PET-OMat-S (machine-learned potential) run on rhombohedral InGa3P2As2 (No. 160) finished: wavenumber of the lowest-lying optical phonon at the Brillouin zone centre (negative if imaginary) = 40.56 cm⁻¹
r2SCAN run on Ca4As2BrI (R-3m), +4.5% shear strain between [11-20] and [1-100] finished: wavenumber of the lowest-lying optical phonon at the Brillouin zone centre (negative if imaginary) = 40.02 cm⁻¹, mean high-frequency relative permittivity = 5.466, isotropically averaged refractive index n(λ → ∞) = 2.338
PBEsol run on orthorhombic strontium peroxide (SrO2) (No. 63) finished: wavenumber of the lowest-lying optical phonon at the Brillouin zone centre (negative if imaginary) = 100.9 cm⁻¹
SevenNet-0+D3(BJ) (machine-learned potential) run on trigonal HfPtS4 (No. 164), +2% biaxial strain in the (0001) plane, other dimensions held finished: wavenumber of the lowest-lying optical phonon at the Brillouin zone centre (negative if imaginary) = 32.67 cm⁻¹
EAM (force field) run on tetragonal TaAu (No. 129) (remark: doubtful: it relaxed to a cell whose proportions differ from the given one's by over 8%) finished: wavenumber of the lowest-lying optical phonon at the Brillouin zone centre (negative if imaginary) = 44.91 cm⁻¹
PET-OMat-S (machine-learned potential) run on MnP-type platinum monogermanide (No. 62), -3% biaxial strain in the (001) plane finished: wavenumber of the lowest-lying optical phonon at the Brillouin zone centre (negative if imaginary) = 47.91 cm⁻¹
PBEsol run on rhombohedral HgCd3S3Se (No. 160) finished: wavenumber of the lowest-lying optical phonon at the Brillouin zone centre (negative if imaginary) = 23.27 cm⁻¹
r2SCAN run on tetragonal Be2SnGeAs4 (No. 82), -1% biaxial strain in the (001) plane finished: wavenumber of the lowest-lying optical phonon at the Brillouin zone centre (negative if imaginary) = 91.85 cm⁻¹
rVV10 run on rhombohedral PbBrI (No. 166), +1% biaxial strain in the (0001) plane finished: wavenumber of the lowest-lying optical phonon at the Brillouin zone centre (negative if imaginary) = 19.04 cm⁻¹
HSE06+D3(BJ) run on CdSbO2F (P21/m), +1% biaxial strain in the (100) plane, other dimensions held finished: wavenumber of the lowest-lying optical phonon at the Brillouin zone centre (negative if imaginary) = -34.50 cm⁻¹
r2SCAN+rVV10 run on GaIn2SbTe6 (Pm) finished: wavenumber of the lowest-lying optical phonon at the Brillouin zone centre (negative if imaginary) = -37.03 cm⁻¹
r2SCAN run on trigonal RbGeO6I (No. 149) finished: wavenumber of the lowest-lying optical phonon at the Brillouin zone centre (negative if imaginary) = 71.39 cm⁻¹, mean high-frequency relative permittivity = 2.866, isotropically averaged refractive index n(λ → ∞) = 1.693, Δn (ne − no) = -0.226
PBEsol run on rhombohedral cadmium sulfide (CdS) (No. 160), +0.75% biaxial strain in the (0001) plane finished: wavenumber of the lowest-lying optical phonon at the Brillouin zone centre (negative if imaginary) = 30.03 cm⁻¹
PET-OMat-S (machine-learned potential) run on SrCaMgS3 (C2/c) finished: wavenumber of the lowest-lying optical phonon at the Brillouin zone centre (negative if imaginary) = -81.95 cm⁻¹
SOGGA run on tetragonal BaAu2In2 (No. 139) finished: wavenumber of the lowest-lying optical phonon at the Brillouin zone centre (negative if imaginary) = 53.04 cm⁻¹
HSE06 run on Li2BaCaAs2 (P-3m1), on the lattice of Li2BaCaP2 finished: wavenumber of the lowest-lying optical phonon at the Brillouin zone centre (negative if imaginary) = 84.19 cm⁻¹
PBEsol run on ScFeB2O6 (R-3) (remark: not the ground state) finished: wavenumber of the lowest-lying optical phonon at the Brillouin zone centre (negative if imaginary) = 185.7 cm⁻¹
r2SCAN run on Heusler FeCo2Ge (Fm-3m), +2.4% uniaxial strain along [110], other dimensions held finished: wavenumber of the lowest-lying optical phonon at the Brillouin zone centre (negative if imaginary) = 194.0 cm⁻¹
PBEsol run on Sc2SnO (R-3m) finished: wavenumber of the lowest-lying optical phonon at the Brillouin zone centre (negative if imaginary) = 102.5 cm⁻¹, ρab (phonon-limited, 300 K) = 16.77 uOhm cm, ρph(300 K) along c = 68.26 uOhm cm, EPC constant λ = 0.501, average distance an electron travels between collisions at 300 K = 6.183 nm
HISS run on trigonal RhCu2 (No. 164) finished: wavenumber of the lowest-lying optical phonon at the Brillouin zone centre (negative if imaginary) = 97.44 cm⁻¹
PBEsol run on triclinic Sr2WCO6 (No. 2) finished: wavenumber of the lowest-lying optical phonon at the Brillouin zone centre (negative if imaginary) = -573.7 cm⁻¹
r2SCAN run on orthorhombic Mg2TaN3 (No. 36) finished: wavenumber of the lowest-lying optical phonon at the Brillouin zone centre (negative if imaginary) = 135.7 cm⁻¹, average lattice thermal conductivity at 300 K = 33.66 W/m·K, mean κ_lat of the monoisotopic crystal at T = 300 K = 34.48 W/m·K
PBEsol run on CdSiPBi (I212121), -1.2% uniaxial strain along [010] finished: wavenumber of the lowest-lying optical phonon at the Brillouin zone centre (negative if imaginary) = 28.73 cm⁻¹
r2SCAN run on cubic LiLuRuH6 (No. 216) finished: wavenumber of the lowest-lying optical phonon at the Brillouin zone centre (negative if imaginary) = 158.9 cm⁻¹, mean high-frequency relative permittivity = 5.234, isotropically averaged refractive index n(λ → ∞) = 2.288, Δn (ne − no) = 0.000
HSE06 run on L12 HfPt3 (Pm-3m), -2.25% biaxial strain in the (001) plane finished: wavenumber of the lowest-lying optical phonon at the Brillouin zone centre (negative if imaginary) = 108.7 cm⁻¹
EAM (force field) run on tetragonal CoPd7 (No. 139) finished: wavenumber of the lowest-lying optical phonon at the Brillouin zone centre (negative if imaginary) = 98.61 cm⁻¹
SevenNet-0 (machine-learned potential) run on rhombohedral MnCo4Ga3 (No. 166), -3.6% biaxial strain in the (0001) plane, other dimensions held finished: wavenumber of the lowest-lying optical phonon at the Brillouin zone centre (negative if imaginary) = 128.3 cm⁻¹
PET-OMat-S (machine-learned potential) run on Zr2InN (P63/mmc) finished: wavenumber of the lowest-lying optical phonon at the Brillouin zone centre (negative if imaginary) = 58.96 cm⁻¹
MACE-MPA-0 (machine-learned potential) run on trigonal CaMg5As4 (No. 164) finished: wavenumber of the lowest-lying optical phonon at the Brillouin zone centre (negative if imaginary) = 54.54 cm⁻¹
r2SCAN run on MgHgS2 (I-42d) finished: wavenumber of the lowest-lying optical phonon at the Brillouin zone centre (negative if imaginary) = 34.57 cm⁻¹, average lattice thermal conductivity at 300 K = 1.327 W/m·K, lattice thermal conductivity κ⊥ (normal to c) at 300 K = 1.332 W/m·K, mean κ_lat of the monoisotopic crystal at T = 300 K = 1.349 W/m·K
PBEsol run on WZ indium phosphide finished: wavenumber of the lowest-lying optical phonon at the Brillouin zone centre (negative if imaginary) = 50.23 cm⁻¹
r2SCAN run on orthorhombic BaAgZn2Ga (No. 44), at 1 GPa finished: wavenumber of the lowest-lying optical phonon at the Brillouin zone centre (negative if imaginary) = 41.40 cm⁻¹